formula; case; theory; remark; solution energy (taking up hexagonal Nd2O3 and giving off rutile TiO2) [eV per Nd]
6-cation-layer unsupported (101) slab of anatase TiO2 (space group I41/amd); 2×1 cell, bare, doped with 2 Nd for Ti and 1 O vacancy per 39 Å² cell, dopants in the middle layers; one-shot HSE06 on r²SCAN+rVV10 orbitals and geometries; not checked against measurements; 0.768